Simulation summary

LC-ωPBE-D3(BJ)/SMD//B3LYP-D4 gives the aqueous cleavage of the Ge-H bond of GeH(GeH3)2-H (a cluster model of germanium) by F⁻ (3 further explicit waters, etchant at 1 mol/L, direct path with no adduct) (remark: this method missed its lab check; ωB97M-V's barriers for Ge and SiGe are far above those from measured etch rates) a Gibbs energy barrier at 25 °C (largest rise from the reactants or any minimum reached first) of 180.6 kJ/mol and a log10 of the Eyring rate per bond in s⁻¹ (25 °C, 1 mol/L of etchant) of -18.8.
LC-ωPBE-D3(BJ)/SMD//B3LYP-D4 predicts that Si-O bond breaking by HF2⁻(aq) in SiO2 modeled as a Si(OH)3-OSi(OH)3 cluster (3 further explicit waters, etchant at 1 mol/L, an alternative to the lowest path found, associative path) (remark: this method missed its lab check) has a Gibbs energy barrier at 25 °C (largest rise from the reactants or any minimum reached first) of 48.9 kJ/mol.
r²SCAN-D4/SMD//B3LYP-D4 predicts that the Ge–H oxidation reaction between the germanium model cluster GeH(GeH3)2-H and H2O2 in water (4 further explicit waters, etchant at 1 mol/L, one-step oxidation) (remark: this method missed its lab check; B3LYP-D4 and ωB97M-V disagree, so the saddle may be misplaced; ωB97M-V's barriers for Ge and SiGe are far above those from measured etch rates) has a Gibbs energy barrier at 25 °C (largest rise from the reactants or any minimum reached first) of 88.4 kJ/mol and a log10 of the Eyring rate per bond in s⁻¹ (25 °C, 1 mol/L of etchant) of -2.7.
ωB97M-V/C-PCM//B3LYP-D4 predicts that aqueous Si-Si bond oxidation by H2O2 with added HCl in the Si(SiH3)2(OH)-SiH3 cluster used to model silicon (3 further explicit waters, etchant at 1 mol/L, its parts already together, multistep oxidation) (remark: this method missed its lab check) has a Gibbs energy barrier at 25 °C (largest rise from the reactants or any minimum reached first) of 128.3 kJ/mol and a log10 of the Eyring rate per bond in s⁻¹ (25 °C, 1 mol/L of preassociated etchant) of -9.7.
ωB97M-V/SMD//B3LYP-D4 gives the GeH(GeH3)2–OH + HF reaction in water (Ge–O cleavage, cluster model of Ge) (3 further explicit waters, etchant at 1 mol/L, associative path) (remark: this method missed its lab check) a Gibbs energy barrier at 25 °C (largest rise from the reactants or any minimum reached first) of 65.6 kJ/mol, a log10 of the Eyring rate per bond in s⁻¹ (25 °C, 1 mol/L of etchant) of 1.3 and a log10 of the second-order Eyring rate constant per bond in L mol⁻¹ s⁻¹ (25 °C, dilute limit) of 1.3.
ωB97M-V/SMD//B3LYP-D4 predicts that neutral aqueous hydrolysis of Si(OH)3–NHSi(CH3)3 (a cluster mimicking SiCN) at the Si–N bond (3 further explicit waters, in pure water, an alternative to the lowest path found, associative path) (remark: this method missed its lab check; ωB97M-V's Si-N barriers are far below those from measured etch rates) has a Gibbs energy barrier at 25 °C (largest rise from the reactants or any minimum reached first) of 85.8 kJ/mol.
r²SCAN-D4/SMD//B3LYP-D4 predicts that the aqueous cleavage of the Si-Si bond of SiF-Si across the dimer of a nine-atom cage cut from Si(100) and capped with H (a cluster model of silicon) by F⁻ (3 further explicit waters, etchant at 1 mol/L, an alternative to the lowest path found, associative path) (remark: this method missed its lab check; rough, as a constrained structure stands in for a saddle) has a Gibbs energy barrier at 25 °C (largest rise from the reactants or any minimum reached first) of 35.7 kJ/mol.
ωB97M-V/C-PCM//B3LYP-D4 gives the aqueous cleavage of the Si-O bond of Si(CH3)3-OSiH3 (a cluster model of a low-k organosilicate) by H2O2 (keeping its O-O bond) (3 further explicit waters, etchant at 1 mol/L, associative path) (remark: this method missed its lab check) a Gibbs energy barrier at 25 °C (largest rise from the reactants or any minimum reached first) of 149.2 kJ/mol and a log10 of the Eyring rate per bond in s⁻¹ (25 °C, 1 mol/L of etchant) of -13.4.
ωB97M-V/C-PCM//B3LYP-D4 predicts that Si-Si bond breaking in Si(GeH3)(SiH3)(OH)-SiH3 (cluster model of SiGe, etchant: HF, solvent: water) (3 further explicit waters, etchant at 1 mol/L, associative path) (remark: this method missed its lab check) has a Gibbs energy barrier at 25 °C (largest rise from the reactants or any minimum reached first) of 105.1 kJ/mol and a log10 of the Eyring rate per bond in s⁻¹ (25 °C, 1 mol/L of etchant) of -5.6.
ωB97M-V/C-PCM//B3LYP-D4 gives the aqueous cleavage of the Si-O bond of Si(OSi(OH)3)2(OH)-OSi(OH)3 (a cluster model of SiO2) by HF with H3O⁺ (3 further explicit waters, etchant at 1 mol/L, its parts already together, associative path) (remark: this method missed its lab check) a Gibbs energy barrier at 25 °C (largest rise from the reactants or any minimum reached first) of 69.7 kJ/mol and a log10 of the Eyring rate per bond in s⁻¹ (25 °C, 1 mol/L of preassociated etchant) of 0.6.
PBE0-D3(BJ)/SMD//B3LYP-D4 predicts that neutral aqueous hydrolysis of Si(OSiH3)(OH)2–OSiH3 (a cluster mimicking SiO2) at the Si–O bond (3 further explicit waters, in pure water, associative path) (remark: this method missed its lab check) has a Gibbs energy barrier at 25 °C (largest rise from the reactants or any minimum reached first) of 86.1 kJ/mol and a log10 of the Eyring rate per bond in s⁻¹ (25 °C, in pure water) of -2.3.
LC-ωPBE-D3(BJ)/SMD//B3LYP-D4 predicts that the aqueous cleavage of the Si-O bond of Si(OH)3-OAs(OH)2 (a cluster model of arsenic-doped oxide) by HF2⁻ (3 further explicit waters, etchant at 1 mol/L, associative path) (remark: this method missed its lab check) has a Gibbs energy barrier at 25 °C (largest rise from the reactants or any minimum reached first) of 53.8 kJ/mol and a log10 of the Eyring rate per bond in s⁻¹ (25 °C, 1 mol/L of etchant) of 3.4.